First-principles data

At the DFT-r2SCAN level, Sr3O2(AsO4) [Cmc21] shows a convex hull distance ΔE_hull of 83 meV per atom, an energy of cohesion of 5.00 eV per atom and a crystal density of 4.32 g/cm3. At the DFT-r2SCAN level, Ta₃CoN [No. 2] shows a NN Ta–N separation of 2.12 Å and a NN Ta–Co separation of 2.45 Å. At the DFT-r2SCAN level, Pt4SnSb3 [Pmm2] shows a Pt–Pt nearest-neighbor distance of 2.75 Å, a NN Pt–Sb separation of 2.75 Å and a NN Pt–Sn separation of 2.77 Å. At the DFT-r2SCAN level, RbHgZnF₆ [No. 12] shows a formation energy from the elements of -2.10 eV per atom. According to DFT-HSE06, Nb₃N₂ [No. 167] has a calculated VBM–CBM gap of 0.00 eV. At the r²SCAN+U+rVV10 level, NH4CoPO4·H2O [Pmn21] shows an in-plane conduction-band effective mass of 22 m_0, an n-type DOS effective mass of 24 m_0, an effective density of states in the conduction band at 300 K of 2.9e+21 cm^-3, an energy difference from the first conduction band to the next with the same spin of 0.76 eV, a m_h* of 3.1 m_0 and an in-plane hole effective mass m*_h,∥ of 2.0 m_0. At the DFT-r2SCAN level, MnAu₄Al [No. 12] shows an absolute value of the nuclear quadrupole coupling constant of aluminum of 2.15 MHz and a position of the highest-frequency peak in the aluminum NQR spectrum of 0.638 MHz. According to DFT-r2SCAN, Sr₄HfO₆ [No. 167] has an energy separation between the two highest valence bands of 0.00 eV. According to DFT-r2SCAN, Nb₄GaC₂ [No. 166] has a reflectance at a wavelength of 450 nm of 51 %, a reflectance at a wavelength of 550 nm of 58 %, a reflectance at a wavelength of 633 nm of 53 % and a reflectance at a wavelength of 650 nm of 53 %. According to DFT-r2SCAN, Mo2Co6P3 [Pmmn] has a 4d orbital population per Mo atom (occupied states) of 5.5, a normalized first moment of the occupied Mo 4d projected density of states about E_F of -3.18 eV, a 3d orbital population per Co atom (occupied states) of 7.8, a normalized first moment of the occupied Co 3d projected density of states about E_F of -2.47 eV, a 3p orbital population per P atom (occupied states) of 3.7 and a normalized first moment of the occupied P 3p projected density of states about E_F of -5.93 eV. According to DFT-r2SCAN, Sc₄Ag₃In [No. 166] has a 3d orbital population per Sc atom (occupied states) of 1.8, a normalized first moment of the occupied Sc 3d projected density of states about E_F of -1.72 eV, a 4d orbital population per Ag atom (occupied states) of 9.7, a normalized first moment of the occupied Ag 4d projected density of states about E_F of -5.30 eV, a 5s orbital population per In atom (occupied states) of 1.3 and a normalized first moment of the occupied In 5s projected density of states about E_F of -6.02 eV. According to DFT-r2SCAN, La₃Rh₄Al₇ [No. 12] has an imaginary part of the interband dielectric function at 3 eV of 12 and an imaginary part of the interband dielectric function at 5 eV of 8.4. At the DFT-r2SCAN level, BaSr₂Y₂Cu₂PtO₁₀ [No. 8] shows a band gap pressure coefficient of -0.1 meV/GPa, a calculated dE_g/d ln V of 0.01 eV, a calculated direct-gap volume deformation potential a_V of 0.60 eV, a logarithmic volume derivative of the magnetic moment of 0.05 and an inverse volume compressibility of 110 GPa. At the DFT-r2SCAN level, Sc₅Si₆ [No. 65] shows a modulus of rigidity of 69.5 GPa, a Young's modulus (Y) of 171 GPa, a Poisson's ratio ν of 0.23, a crystal density of 3.34 g/cm3, an inverse volume compressibility of 105 GPa and an A_U of 0.62. At the DFT-r2SCAN level, HfTiCu2Ge4 [P4mm] shows a V_zz at the Hf nucleus of 1.75 ×10²¹ V/m², a Hf quadrupolar asymmetry parameter η_Q of 0.00, an absolute value of the nuclear quadrupole coupling constant of hafnium of 142 MHz, a position of the highest-frequency peak in the hafnium NQR spectrum of 30.5 MHz, a V_zz at the Ti nucleus of -1.16 ×10²¹ V/m² and a Ti quadrupolar asymmetry parameter η_Q of 0.00. At the DFT-r2SCAN level, Zr₃Tc₂Au [No. 123] shows a calculated band gap including spin-orbit coupling of 0.00 eV.